DFT results

Compound	Symmetry	Case	Theory	Result	observed
PdPo7O16	P1	-	HSE06	computed smallest direct band-gap energy E_g,dir 2.19 eV	-
Cs11BaYZr5As12	P1	-	r2SCAN	ΔH_f -0.94 eV atom⁻¹	-
SnGe2O6	P-31m	-	HSE06	net magnetization 0.00 μB per atom	-
cubic antiperovskite Ca3GeO	Pm-3m	temperature: 300, doping: 18	a constant relaxation time in r²SCAN	Seebeck coefficient at 300 K and an electron concentration of 10¹⁸ cm⁻³ in the constant relaxation time approximation -322 uV/K; Seebeck coefficient at 300 K and a hole concentration of 10¹⁸ cm⁻³ in the constant relaxation time approximation 350 uV/K	-
SrZnO2	I-4m2	-	r2SCAN	bulk elastic modulus 122 GPa	-
2H delafossite copper aluminum oxide	-	-	r2SCAN	LTC in the direction of easiest heat flow at 300 K from the phonon Boltzmann equation at the r2SCAN level 79.10 W/(m K)	-
Hf2ZrGeO8	I-42m	-	HSEsol	computed smallest direct band-gap energy E_g,dir 6.13 eV; calculated density 8.48 g cm⁻³; formation energy ΔE_cp relative to the most competing phases 13 meV per atom	-
KGaSe2	C2/c	-	revTPSS	net magnetization 0.00 μB per atom	-
NaSbSe2 (1 1 0) surface	C2/c	-	r2SCAN	ionisation energy 4.34 eV	-
MgTeS3	R3c	-	r²SCAN+rVV10	volume 22.6 Å^3/atom	-
MgCuSb	I-4c2	-	r2SCAN	ΔH_f -0.28 eV atom⁻¹	-
calcium carbonate (1 1 0) surface	Cc	-	r2SCAN	specific surface energy 0.75 J/m²	CaCO3 (R-3c): surface energy 0.23 J/m² (single crystal, 298 K)